According to RPBE ΔSCF on r²SCAN+rVV10 geometries, a Cl atom (in Cl3Hf; bonded to Hf, and to Ru of the surface; one of 2 alike) of the adsorbed product of the step HfCl4 → HfCl3* + Cl* on adsorbate-free Ru(0001) (0.99 nm⁻² coverage) (remark: not checked against measurements; the product may have lower forms) has a ΔBE(Cl 2p3/2) vs. Cl bonded to Hf in HfCl4(g) (adsorbate-free surface work function Φ added) of -2.02 eV.
At the PBEsol ΔSCF on r²SCAN+rVV10 geometries level, a Cl atom (in Cl3Hf; bonded to Hf, and to Al of the surface; Cl-Hf 2.67 Å, Cl-surface Al 2.30 Å) of the adsorbed product of the step HfCl4 → HfCl3* + Cl* on bare α-Al2O3(0001) (coverage 0.73 per nm²) (remark: not checked against measurements; the product may have lower forms) shows an EB(Cl 2p3/2) − EB(Cl 2p3/2, Cl bonded to Hf in HfCl4 gas) of -1.91 eV.
According to HSE06 ΔSCF on r²SCAN+rVV10 geometries, a Cl atom (in Cl5Si2; bonded to Si; one of 5 alike) of reacted Si2Cl6 (split into Cl5H2NSi2 (with NH2 from the slab, with no bond to the surface) and Cl (on Al)) on AlN(0001) with 75% NH2 and 25% NH3 on the top-layer Al sites (1.00 nm⁻² coverage) (remark: not checked against measurements; the slab has an unscreened polarization field; other products may be lower) has an EB(Cl 2p3/2) − EB(Cl 2p3/2, Cl bonded to Si in Si2Cl6 gas) of -1.84 eV.
At the RPBE ΔSCF on r²SCAN+rVV10 geometries level, a Cl atom (bonded to 3 W of the surface) of the adsorbed product of the step MoO2Cl2 → MoO2Cl* + Cl* on bare W(110) (coverage 0.88 per nm²) (remark: not checked against measurements; the product may have lower forms) shows a ΔBE(Cl 2p3/2) vs. Cl bonded to Mo in MoO2Cl2(g) (adsorbate-free surface work function Φ added) of -2.16 eV.
At the RPBE ΔSCF on r²SCAN+rVV10 geometries level, a Cl atom (bonded to 3 Mo of the surface; one of 2 alike) of reacted Cl2 (split into 2 × Cl (on Mo)) on p(2×1)-O/Mo(110) (0.5 ML, threefold hollow) (0.89 nm⁻² coverage) (remark: not checked against measurements; other products may be lower) shows a Cl 2p3/2 binding energy shift relative to Cl bonded to Cl in gas-phase Cl2, after adding the work function of the adsorbate-free surface of -3.95 eV.
According to r²SCAN ΔSCF on r²SCAN+rVV10 geometries, a Cl atom (bonded to Si) of intact adsorbed SiH2Cl2 on amorphous Si3N4 with 4.3 NH2 and 4.3 NH per nm² (coverage 0.86 per nm²) (remark: not checked against measurements; one small patch, and a learned potential made the glass; the surface is metastable, as it has a lower form) has an EB(Cl 2p3/2) − EB(Cl 2p3/2, Cl bonded to Si in SiH2Cl2 gas) of -2.70 eV, an initial-state Cl 2p3/2 chemical shift referenced to Si-bonded Cl in the free SiH2Cl2 molecule of -1.46 eV and a final-state contribution to the Cl 2p3/2 core-level shift relative to Cl bonded to Si in gas-phase SiH2Cl2 of -1.24 eV.
At the RPBE ΔSCF on r²SCAN+rVV10 geometries level, a Cl atom (in Cl4Mo; bonded to Mo, and to 3 Co of the surface) of reacted MoCl5 (split into Cl4Mo (on Co) and Cl (on Co)) on adsorbate-free Co(0001) (1.19 nm⁻² coverage) (remark: not checked against measurements; other products may be lower) shows a ΔBE(Cl 2p3/2) vs. Cl bonded to H in HCl(g) (adsorbate-free surface work function Φ added) of -3.63 eV.
According to PBEsol ΔSCF on r²SCAN+rVV10 geometries, a Cl atom (bonded to Al) of intact adsorbed AlCl3 on pristine am-InGaZnO4 surface (0.86 nm⁻² coverage) (remark: not checked against measurements; one small patch, and a learned potential made the glass) has an EB(Cl 2p3/2) − EB(Cl 2p3/2, Cl bonded to Al in AlCl3 gas) of -2.17 eV.
At the r²SCAN ΔSCF on r²SCAN+rVV10 geometries level, a Cl atom (bonded to 3 Ir of the surface) of the adsorbed product of the step MoO2Cl2 → MoO2Cl* + Cl* on adsorbate-free Ir(111) (0.98 nm⁻² coverage) (remark: not checked against measurements; the product may have lower forms) shows a ΔBE(Cl 2p3/2) vs. Cl bonded to Mo in MoO2Cl2(g) (adsorbate-free surface work function Φ added) of -2.27 eV, a Cl 2p3/2 initial-state shift vs. Mo-bound Cl in MoO2Cl2(g), adsorbate-free surface work function added of 1.04 eV and a final-state term of ΔBE(Cl 2p3/2) vs. Cl bonded to Mo in gas-phase MoO2Cl2, after adding the work function Φ of the adsorbate-free surface of -3.31 eV.
According to PBEsol ΔSCF on r²SCAN+rVV10 geometries, a Cl atom (bonded to Al and 2 Ru of the surface; one of 2 alike) of reacted SiCl4 (split into Cl2Si (on Ru) and 2 × Cl (on Al and Ru)) on clean RuAl(110) (1.00 nm⁻² coverage) (remark: not checked against measurements; other products may be lower) has a ΔBE(Cl 2p3/2) vs. Cl bonded to Si in SiCl4(g) (adsorbate-free surface work function Φ added) of -2.93 eV.
According to r²SCAN ΔSCF on r²SCAN+rVV10 geometries, a Cl atom (bonded to Al of the surface) of the adsorbed product of the step MoCl4* → MoCl3* + Cl* (earlier: MoCl5 dissociates at its bond to Cl) on adsorbate-free Al(111) (0.91 nm⁻² coverage) (remark: not checked against measurements; the product may have lower forms) has a ΔBE(Cl 2p3/2) vs. Cl bonded to H in HCl(g) (adsorbate-free surface work function Φ added) of -4.81 eV, a Cl 2p3/2 initial-state shift vs. H-bound Cl in HCl(g), adsorbate-free surface work function added of -1.43 eV and a final-state term of ΔBE(Cl 2p3/2) vs. Cl bonded to H in gas-phase HCl, after adding the work function Φ of the adsorbate-free surface of -3.38 eV.
At the HSE06 ΔSCF on r²SCAN+rVV10 geometries level, a Cl atom (bonded to Si of the surface; one of 3 alike) of reacted NbCl5 (split into Cl2Nb (on Si) and 3 × Cl (on Si)) on clean (100) surface of silicon with p(2×2) ordering of buckled dimers (0.85 nm⁻² coverage) (remark: not checked against measurements; other products may be lower) shows a Cl 2p3/2 XPS chemical shift from gas-phase NbCl5 (reference averaged over its chemically distinct Cl atoms bonded to Nb) of -2.04 eV.
According to HSE06 ΔSCF on r²SCAN+rVV10 geometries, a Cl atom (bonded to 2 Zn of the surface) of the adsorbed product of the step MoO2Cl2 → MoO2Cl* + Cl* on bare wurtzite ZnO(10-10) (coverage 0.75 per nm²) (remark: not checked against measurements; the product may have lower forms) has an EB(Cl 2p3/2) − EB(Cl 2p3/2, Cl bonded to Mo in MoO2Cl2 gas) of -2.80 eV.
According to PBEsol ΔSCF on r²SCAN+rVV10 geometries, a Cl atom (in ClSi; bonded to Si, and to Hf of the surface) of reacted SiCl2 (split into ClSi (on Hf and O) and Cl (on Hf)) on hydroxylated monoclinic HfO2(-111) surface (2.3 terminal OH/nm², 2.3 bridging OH/nm²) (0.76 nm⁻² coverage) (remark: not checked against measurements; other products may be lower) has an EB(Cl 2p3/2) − EB(Cl 2p3/2, Cl bonded to Si in SiCl2 gas) of -1.89 eV.
At the r²SCAN ΔSCF on r²SCAN+rVV10 geometries level, a Cl atom (bonded to Si of the surface) of reacted Si(nPr)Cl3 (split into C3H7Cl2Si (on O) and Cl (on Si)) on dried a-SiO2 slab with a free OH coverage of 1.4 nm⁻² and strained Si exposed at the surface (0.69 nm⁻² coverage) (remark: not checked against measurements; one small patch, and a learned potential made the glass; the surface is metastable, as it has a lower form; other products may be lower) shows a core-level Cl 2p3/2 binding-energy shift (relative to Cl bonded to Si in gaseous Si(nPr)Cl3) of -0.09 eV, an initial-state part of the Cl 2p3/2 shift (relative to Cl bonded to Si in gaseous Si(nPr)Cl3) of 0.47 eV and a final-state (screening) part of the Cl 2p3/2 shift (relative to Cl bonded to Si in gaseous Si(nPr)Cl3) of -0.56 eV.
According to r²SCAN ΔSCF on r²SCAN+rVV10 geometries, a Cl atom (bonded to Al) of intact adsorbed AlCl3 on clean NiAl(110) (1.08 nm⁻² coverage) (remark: not checked against measurements) has a ΔBE(Cl 2p3/2) vs. Cl bonded to Al in AlCl3(g) (adsorbate-free surface work function Φ added) of -3.09 eV, a Cl 2p3/2 initial-state shift vs. Al-bound Cl in AlCl3(g), adsorbate-free surface work function added of -1.07 eV and a final-state term of ΔBE(Cl 2p3/2) vs. Cl bonded to Al in gas-phase AlCl3, after adding the work function Φ of the adsorbate-free surface of -2.02 eV.
According to RPBE ΔSCF on r²SCAN+rVV10 geometries, a Cl atom (in Cl2Hf; bonded to Hf, and to Ti of the surface; one of 2 alike) of the adsorbed product of the step HfCl3* → HfCl2* + Cl* (earlier: HfCl4 dissociates at its bond to Cl) on clean TiN(100) (0.86 nm⁻² coverage) (remark: not checked against measurements; the product may have lower forms) has a ΔBE(Cl 2p3/2) vs. Cl bonded to Hf in HfCl4(g) (adsorbate-free surface work function Φ added) of -3.81 eV.
At the r²SCAN ΔSCF on r²SCAN+rVV10 geometries level, a Cl atom (bonded to Si; one of 2 alike) of intact adsorbed SiCl4 on hydroxylated (111) surface of MgO with a bridging OH coverage of 13.1 nm⁻² (1.09 nm⁻² coverage) (remark: not checked against measurements; a bond of the surface opens) shows an EB(Cl 2p3/2) − EB(Cl 2p3/2, Cl bonded to Si in SiCl4 gas) of -4.44 eV, an initial-state Cl 2p3/2 chemical shift referenced to Si-bonded Cl in the free SiCl4 molecule of -3.43 eV and a final-state contribution to the Cl 2p3/2 core-level shift relative to Cl bonded to Si in gas-phase SiCl4 of -1.01 eV.
According to PBEsol ΔSCF on r²SCAN+rVV10 geometries, a Cl atom (in ClMoO2; bonded to Mo) of the adsorbed product of the step Si-H* + MoO2Cl2 → Si-MoO2Cl* + HCl on Si-face 4H-SiC(0001) with 1 ML of H in on-top sites (1.02 nm⁻² coverage) (remark: not checked against measurements; the product may have lower forms) has an EB(Cl 2p3/2) − EB(Cl 2p3/2, Cl bonded to Mo in MoO2Cl2 gas) of -2.08 eV.
At the r²SCAN ΔSCF on r²SCAN+rVV10 geometries level, a Cl atom (bonded to Ge of the surface) of reacted Cl2 (split into Cl (on Ge) and Cl (on Si)) on Si0.5Ge0.5(100)-(2×1), with one H on each dimer atom (coverage 0.82 per nm²) (remark: not checked against measurements; one random arrangement of the alloy; other products may be lower) shows a Cl 2p3/2 core-level shift with respect to Cl bound to another Cl in gaseous Cl2 of -4.66 eV, an initial-state part of the Cl 2p3/2 XPS chemical shift relative to chlorine bonded to one neighboring chlorine in Cl2 vapor of -2.02 eV and a final-state part of ΔBE(Cl 2p3/2) vs. Cl bonded to Cl in Cl2(g) of -2.64 eV.
According to RPBE ΔSCF on r²SCAN+rVV10 geometries, a Cl atom (bonded to S; one of 2 alike) of intact adsorbed SOCl2 on adsorbate-free Rh(111) (1.01 nm⁻² coverage) (remark: not checked against measurements; at best metastable, as a reacted form is lower) has a ΔBE(Cl 2p3/2) vs. Cl bonded to S in SOCl2(g) (adsorbate-free surface work function Φ added) of -3.79 eV.
According to HSE06 ΔSCF on r²SCAN+rVV10 geometries, a Cl atom (bonded to Mo) of intact adsorbed MoO2Cl2 on clean anatase TiO2(101) (0.86 nm⁻² coverage) (remark: not checked against measurements; partly dissociated, with a bond stretched by over 18%) has an EB(Cl 2p3/2) − EB(Cl 2p3/2, Cl bonded to Mo in MoO2Cl2 gas) of -2.09 eV.
According to RPBE ΔSCF on r²SCAN+rVV10 geometries, a Cl atom (in Cl3Ta; bonded to Ta) of reacted TaCl5 (split into Cl3Ta (on Co and Si), Cl (on Si) and Cl (on Co and Si)) on (111)-oriented CoSi2 with a bare surface ending in the atomic planes Si, Co, Si (0.91 nm⁻² coverage) (remark: not checked against measurements; other products may be lower) has a core-level shift (CLS) of Cl 2p3/2, after addition of the surface's pre-adsorption work function, with respect to the mean over the distinct Cl atoms bound to Ta in the free TaCl5 molecule of -2.72 eV.
At the RPBE ΔSCF on r²SCAN+rVV10 geometries level, a Cl atom (bonded to 3 Cu of the surface) of reacted SiCl2 (split into ClSi (on Cu) and Cl (on Cu)) on adsorbate-free Cu(111) (1.14 nm⁻² coverage) (remark: not checked against measurements; other products may be lower) shows a ΔBE(Cl 2p3/2) vs. Cl bonded to Si in SiCl2(g) (adsorbate-free surface work function Φ added) of -3.05 eV.